First-principles data

compound & space group & case & functional & density of states within about 0.4 eV of the Fermi energy [states/eV per atom] \\
\hline
YRh4Ge2 & P42/mnm & Ru substituting for Rh, 1 in 16 & HSE & 0.421 \\